Computed values

tetragonal CaIrZn$_{3}$ (P4/nmm) | r2SCAN | closest Ir–Zn contact distance: 2.43 Å | closest Ca–Zn contact distance: 3.22 Å
orthorhombic HgZnSe$_{2}$ (Pna2$_{1}$) | r2SCAN+rVV10 | average QTAIM atomic volume of Hg: 26.3 Å³ | average QTAIM atomic volume of Zn: 14.7 Å³ | average QTAIM atomic volume of Se: 30.4 Å³